Simulation summary

crystal, space group, case, method, net magnetization [μB/atom]
thallium nickelate (TlNiO₃), Pnma, -, PBEsol, 0.01
BaNi₃, R3̄m, "(112̄0) facet, film thickness 6.1 Å", PBEsol+SOC, 0.31